Calculated properties

formula, case, functional, result
gaseous ZrCl3(Me-amd), "name: trichloro(N,N'-dimethylacetamidinato)zirconium", ωB97M-V//ωB97X-D3(BJ), Zr 4d contribution to the orbital occupied by the extra electron at the optimized anion geometry 72 %; Cl 3p contribution to the orbital occupied by the extra electron at the optimized anion geometry 12 %; C 2p contribution to the orbital occupied by the extra electron at the optimized anion geometry 6 %; portion of the geometry-optimised anion's extra-electron orbital falling outside the shells occupied in the free atoms 9 %; root-mean-square radius of the excess electron's orbital at the optimized anion geometry 1.7 Å
gaseous ZrCl2(NH2)2, name: diamidodichlorozirconium, ωB97M-V//ωB97X-D3(BJ), Zr 4d contribution to the orbital occupied by the extra electron at the optimized anion geometry 74 %; Zr 5s contribution to the orbital occupied by the extra electron at the optimized anion geometry 9 %; H 1s contribution to the orbital occupied by the extra electron at the optimized anion geometry 5 %; Cl 3p contribution to the orbital occupied by the extra electron at the optimized anion geometry 5 %; portion of the geometry-optimised anion's extra-electron orbital falling outside the shells occupied in the free atoms 7 %; root-mean-square radius of the excess electron's orbital at the optimized anion geometry 1.7 Å
gaseous ZrCpH2, name: (cyclopentadienyl)dihydridozirconium, ωB97M-V//ωB97X-D3(BJ), Zr 4d contribution to the orbital occupied by the extra electron at the optimized anion geometry 83 %; C 2p contribution to the orbital occupied by the extra electron at the optimized anion geometry 15 %; root-mean-square radius of the excess electron's orbital at the optimized anion geometry 1.7 Å
gaseous ZrCl2(OtBu), name: (tert-butoxo)dichlorozirconium, ωB97M-V//ωB97X-D3(BJ), Zr 4d contribution to the orbital occupied by the extra electron at the optimized anion geometry 59 %; Zr 5s contribution to the orbital occupied by the extra electron at the optimized anion geometry 37 %; root-mean-square radius of the excess electron's orbital at the optimized anion geometry 2.0 Å